When MgCd4Se2Te3 (R3m, no. 160) is calculated with vdW-DF2, the lowest optical phonon at the zone centre (negative if imaginary) is 22.24 cm⁻¹.
We ran HSEsol on Na2LiTl2Br5 (C2/m, no. 12) and found that its volume is 29 Å³/atom.
In experiments on BaO (rocksalt, Fm-3m), the band gap is 4.0 eV. When B8 BaO is calculated with WC, the calculated band gap is 2.4 eV.
When AuPO4 (I-4, no. 82) is calculated with GGA-PBEsol (remark: doubtful: two programs disagree under PBEsol), the hole mass (harmonic mean over directions) is 3.163 m_e.
When Hf2NbAlC4 (Pmmm, no. 47) is calculated with PET-OMAD-S (machine-learned potential), the volume is 11 Å³/atom.
When AsAt3 (R-3, no. 148) is calculated with PET-MAD-S 1.6+D3(BJ) (machine-learned potential), the shear modulus (Hill average) is 6.85 GPa, the Young's modulus (Hill average) is 16.85 GPa, the elastic constant C11 is 23.14 GPa, the elastic constant C12 is 6.14 GPa, the elastic constant C13 is 4.87 GPa and the elastic constant C33 is 16.66 GPa.
When Al3As2Sb (P63mc) is calculated with LAK, the calculated band gap is 1.3 eV.
We ran r²SCAN on RuIn3 (P42/mnm, no. 136) ([110] axis strained uniaxially by +0.8%) and found that its lowest optical phonon at the zone centre (negative if imaginary) is 48.89 cm⁻¹.
When InGaSe2 (P3m1, no. 156) (under an applied pressure of 1.5 GPa) is calculated with HSE06+D3, the volume is 26 Å³/atom.
When Ba2HfS2Te2 (I4/mmm, no. 139) is calculated with DFT-LDA (remark: doubtful: it includes the strain energy of another functional's geometry), the energy of formation is -1.8 eV/atom.
We ran HISS on Hf2RuAl3 (R-3m, no. 166) and found that its lowest optical phonon at the zone centre (negative if imaginary) is 111.5 cm⁻¹.
When Ru2Al3 (I4/mmm, no. 139) ([100] axis strained uniaxially by +2%) is calculated with PET-OMat-S (machine-learned potential), the volume is 14 Å³/atom.
When AlBP2 (P3m1, no. 156) ([11-20] axis strained uniaxially by +2%) is calculated with r²SCAN, the calculated smallest direct gap is 1.388 eV.
Experimentally, unstrained WSe2 (P63/mmc) has a band gap of 1.2 eV (indirect). When 2H-WSe2 (P63/mmc) (+1.5% shear strain between [11-20] and [0001]) is calculated with DD-r²SCANH, the calculated band gap is 1.5 eV.
When Ti2Nb2CN3 (Imm2, no. 44) is calculated with GGA-PBEsol, the bulk modulus is 311 GPa.
When SiTe2 (I-42d, no. 122) is calculated with GGA-PBEsol (remark: without LO-TO splitting), the top optical phonon is 375 cm-1.